DFT results

## WC-type niobium(III) nitride
r2SCAN results
formation energy from the elements: -1.3 eV atom⁻¹
lab value: NbN (phase not stated): formation enthalpy = -235.9 kJ/mol (298 K)